When Gd6MgSi2S14 in P3, trigonal is calculated with r2SCAN meta-GGA, the density of states effective mass for electrons is 2.1 m_e, the Nc at 300 K is 7.6e+19 per cm³, the energy separation to the next conduction band of the same spin is 0.14 eV, the energy separation to the opposite-spin conduction band minimum is 0.01 eV, the effective mass (holes) is 1.6 m_e and the valence-band density-of-states effective mass is 1.8 m_e.

We ran r2SCAN meta-GGA on Ti2Ir3Ga2 in R-3m, rhombohedral and found that its Ga 4p PDOS per atom integrated over occupied states is 2.3 and its band center ε_4p − EF of occupied Ga states is -3.94 eV.

When Ca4LaS5 in I4/mmm is calculated with r2SCAN meta-GGA, the maximum ρλ over the transport axes is 403 ×10⁻¹⁶ Ω m².

We ran HSE06 hybrid DFT on C19H18O2 in Cc and found that its theoretical minimum vertical gap between the valence and conduction bands is 3.93 eV and its theoretical E_gap with SO coupling is 3.89 eV.